DFT results

Calculations on the W–C complex (W_Hf–C_O) in monoclinic hafnium oxide with hybrid DFT (HSE06) (remark: some electrons of C_O–W_Hf(-4) may be the host's own; C_O–W_Hf can rearrange into a lower defect) yield a (3-/4-) CTL above the VBM of 5.62 eV and a (3-/4-) CTL below the CBM of 0.07 eV.
With DFT (r2SCAN), we obtain for the (110) facet of nickelphosphide (trinickel phosphide) (terminated by 2 Ni over NiP) a change in distance of the outermost Ni atoms from the slab midplane on relaxation of -0.22 Å.
With hybrid DFT (HSE06), we obtain for the (001) facet of triclinic YZr4O9 [P1, #1] (terminated by YO over O, Zr and 2 O, from the bulk band edges) an E_vac − E_VBM of 3.69 eV.
Calculations on antisite Cd on the Se sublattice in tetragonal ordered Mg0.4Cd0.6Se [I-4m2, #119] (2c site (0, 0.5, 0.25)) with hybrid DFT (HSE06) yield a (2+/1+) CTL above the VBM of 1.61 eV, a (2+/1+) CTL below the CBM of 0.65 eV, a (1+/0) CTL above the VBM of 1.75 eV and a (1+/0) CTL below the CBM of 0.50 eV.
With hybrid DFT (HSE06), we obtain for the (001) facet of tetragonal Sr3Ti2O5F4 [I4/mmm, #139] (terminated by a half-occupied layer of F over Sr, from the bulk band edges) an E_vac − E_VBM of 7.95 eV.
Calculations on the (0001) facet of rhombohedral MgB9N [R-3m, #166] (terminated by Mg over 3 B) with DFT (r2SCAN) yield a surface energy σ of 2.89 J m-2.
Calculations on the (010) facet of orthorhombic strontium metavanadate [Pnma, #62] (terminated by SrV2O6 over SrV2O6) with DFT (r2SCAN) yield an energy of occupied surface states above the valence band maximum of 0.39 eV and an average surface stress (fxx + fyy)/2 (positive in tension) of 1.1 N/m.
Calculations on the Si–Al complex (Si_Ga–Al_Ga) in monoclinic IGZO [P2/m, #10] (compositionally ordered alloy) with hybrid DFT (HSE06) (remark: shallow levels aren't counted) yield an only stable charge state of 1 e.